Simulation summary

r²SCAN gives MoCo2 (Cmcm, orthorhombic) a states at the Fermi level per eV per atom of its element (Mo 4d) of 0.36 and a states at the Fermi level per eV per atom of its element (Co 3d) of 0.55. r²SCAN gives Ag2GaAl2 (P-3m1, trigonal) a states at the Fermi level per eV per atom of its element (Ag 4d) of 0.060, a states at the Fermi level per eV per atom of its element (Ga 4s) of 0.13, a states at the Fermi level per eV per atom of its element (Ga 4p) of 0.32 and a states at the Fermi level per eV per atom of its element (Al 3p) of 0.23. r2SCAN+rVV10 predicts that Pt2AuBi4 (Fd-3m, cubic) has a states at the Fermi level per eV per atom of its element (Pt 5d) of 0.14, a states at the Fermi level per eV per atom of its element (Au 5d) of 0.087, a states at the Fermi level per eV per atom of its element (Bi 6s) of 0.018 and a states at the Fermi level per eV per atom of its element (Bi 6p) of 0.51. r²SCAN gives Ni6GaAl (P4/mmm) a states at the Fermi level per eV per atom of its element (Ni 3d) of 0.55, a states at the Fermi level per eV per atom of its element (Ga 4s) of 0.10, a states at the Fermi level per eV per atom of its element (Ga 4p) of 0.15 and a states at the Fermi level per eV per atom of its element (Al 3p) of 0.12.